Compound & Symmetry & Method & Energy of formation [eV/atom] \\
\hline
MgNi & P63/mmc & MACE-MPA-0 (machine-learned potential) & -0.15 \\